Computed values

MACE-MPA-0 (machine-learned potential) gives PaSb2 (P4/nmm) a stiffness matrix element C44 of 32.59 GPa, a Poisson's ratio ν<sub>H</sub> in the Hill approximation of 0.296, a longitudinal acoustic velocity (polycrystalline average) of 3.715 km/s, a polycrystalline transverse sound velocity of 1.999 km/s and a Debye temperature from elastic constants of 220.7 K.
PET-MAD-S 1.6 (machine-learned potential) gives strontium scandium sulfide (Sr<sub>3</sub>Sc<sub>2</sub>S<sub>6</sub>) (I4/mmm, #139) a stiffness matrix element C44 of 13.70 GPa and an ω<sub>max</sub>(Γ) of the simulation cell of 431.2 cm^-1.
PET-MAD-S 1.6 (machine-learned potential) gives hafnium zirconium nitride (HfZr<sub>2</sub>N<sub>3</sub>) (P-3m1, #164) a stiffness matrix element C44 of 170.8 GPa and a Poisson's ratio ν<sub>H</sub> in the Hill approximation of 0.243.
PBEsol gives scandium indium aluminum oxide (ScInAl<sub>2</sub>O<sub>6</sub>) (R3, #146) a stiffness matrix element C44 of 97.72 GPa, a Poisson's ratio ν<sub>H</sub> in the Hill approximation of 0.269, a longitudinal acoustic velocity (polycrystalline average) of 7.896 km/s, a polycrystalline transverse sound velocity of 4.441 km/s and a Debye temperature from elastic constants of 683.1 K.
PET-MAD-S 1.6 (machine-learned potential) predicts that titanium tantalum carbide (TiTa<sub>3</sub>C<sub>3</sub>) (R3m, #160) has a stiffness matrix element C44 of 112.6 GPa, a Poisson's ratio ν<sub>H</sub> in the Hill approximation of 0.259, a longitudinal acoustic velocity (polycrystalline average) of 5.820 km/s, a polycrystalline transverse sound velocity of 3.317 km/s and a Debye temperature from elastic constants of 479.3 K.
MACE-MPA-0 (machine-learned potential) predicts that MnFeNi (P3m1) has a stiffness matrix element C44 of 70.91 GPa and a Poisson's ratio ν<sub>H</sub> in the Hill approximation of 0.258.
GFN1-xTB (tight binding) predicts that Sn<sub>2</sub>GeSi (P-4m2, #115) has a stiffness matrix element C44 of 20.28 GPa, a Poisson's ratio ν<sub>H</sub> in the Hill approximation of 0.377 and a Vickers hardness H<sub>V</sub> from an empirical formula of 2.674 GPa.
PBE predicts that Mg<sub>4</sub>SnSi<sub>3</sub>N<sub>8</sub> (R3m, #160) has a stiffness matrix element C44 of 52.15 GPa, an ω<sub>max</sub>(Γ) of the simulation cell of 969.6 cm^-1, a ΔH<sub>mix</sub> relative to MgSnN<sub>2</sub> (R3m) and MgSiN<sub>2</sub> (R3m) of 16.78 meV/atom, a Poisson's ratio ν<sub>H</sub> in the Hill approximation of 0.282, a longitudinal acoustic velocity (polycrystalline average) of 7.935 km/s and a polycrystalline transverse sound velocity of 4.373 km/s.
PBEsol gives BaTeS<sub>2</sub> (P-42<sub>1</sub>m, #113) a stiffness matrix element C44 of 34.72 GPa, an ω<sub>max</sub>(Γ) of the simulation cell of 290.4 cm^-1, a Poisson's ratio ν<sub>H</sub> in the Hill approximation of 0.198, a longitudinal acoustic velocity (polycrystalline average) of 3.932 km/s, a polycrystalline transverse sound velocity of 2.412 km/s and a Debye temperature from elastic constants of 269.3 K.
PET-OMat-S (machine-learned potential) gives LiCo<sub>3</sub>Fe<sub>3</sub>Si<sub>3</sub>Ge (R3m, #160) a stiffness matrix element C44 of 59.58 GPa, an ω<sub>max</sub>(Γ) of the simulation cell of 514.6 cm^-1, a ΔH<sub>mix</sub> relative to LiCo<sub>3</sub>Fe<sub>3</sub>Ge<sub>4</sub> (R3m) and LiCo<sub>3</sub>Fe<sub>3</sub>Si<sub>4</sub> (R3m) of 4.454 meV/atom, a Poisson's ratio ν<sub>H</sub> in the Hill approximation of 0.299, a longitudinal acoustic velocity (polycrystalline average) of 6.492 km/s and a polycrystalline transverse sound velocity of 3.476 km/s.
PET-OMAD-S (machine-learned potential) predicts that Si<sub>3</sub>GeSn<sub>2</sub> (P3m1, #156) has a stiffness matrix element C44 of 25.22 GPa.
GFN1-xTB (tight binding) predicts that aluminum indium gallium arsenide (Al<sub>3</sub>InGa<sub>4</sub>As<sub>8</sub>) (R3m, #160) has a stiffness matrix element C44 of 20.92 GPa and an ω<sub>max</sub>(Γ) of the simulation cell of 341.9 cm^-1.
PET-OMAD-S (machine-learned potential) gives ZnSiN2 (R3m) a stiffness matrix element C44 of 74.80 GPa.
PET-OMat-S+D3(BJ) (machine-learned potential) predicts that BiSbSeTe<sub>2</sub> (R3m, #160) has a stiffness matrix element C44 of 31.31 GPa.
MACE-MPA-0 (machine-learned potential) predicts that Co9Pd5 (P3m1) has a stiffness matrix element C44 of 61.35 GPa.
PET-OMat-S (machine-learned potential) predicts that Sn<sub>2</sub>CGe (P6<sub>3</sub>mc, #186) has a stiffness matrix element C44 of 30.51 GPa, a Poisson's ratio ν<sub>H</sub> in the Hill approximation of 0.298, a Vickers hardness H<sub>V</sub> from an empirical formula of 4.387 GPa, a longitudinal acoustic velocity (polycrystalline average) of 4.147 km/s, a polycrystalline transverse sound velocity of 2.226 km/s and a Debye temperature from elastic constants of 261.0 K.